Simulation summary

With MVS, we obtain for tetragonal VZrInAl (space group P4mm, tetragonal) (remark: doubtful) an average electron speed at the Fermi level of 3.222 10⁵ m/s. Calculations on tetragonal Cu₄PtAl₅ (space group P4/mmm, tetragonal) with hybrid DFT (HSE06) yield an enthalpy of formation of -0.37 eV per atom. Calculations on trigonal BePb₅S₄Te₂ (space group P3m1, trigonal) with DFT-PBEsol yield a cell volume per atom of 32.4 Å^3/atom. Calculations on tetragonal Ca₂Ti₂As₂OCl₂ (space group I4/mmm, tetragonal) (+1.5% biaxial strain in the (001) plane, other dimensions held) with DFT-PBEsol yield a calculated E_gap of 0.00 eV. Calculations on tetragonal Hg₂SeTe (space group P4̄m2, tetragonal) with SCAN+rVV10 (remark: doubtful: it includes the strain energy of another functional's geometry) yield a total-energy difference E − E(ordered I4̄2m) of 4.258 meV atom⁻¹. Calculations on AlMnNi2C (space group P4/mmm) with DFT (r2SCAN) yield a net magnetization of 0.51 μ_B/atom. With HSE06+D3(BJ), we obtain for triclinic C₁₂H₁₂Cl₄AuN₂ (space group P1̄, triclinic) (at 0.5 GPa) a calculated E_gap of 0.00 eV. With MVS, we obtain for tetragonal PdCoAu₆ (space group I4/mmm, tetragonal) a density of states within about 0.2 eV of the Fermi energy of 0.659 states/eV per atom, a spin polarization near the Fermi level of -58.24 % and a maximum atom-resolved spin moment of 2.199 Bohr magnetons.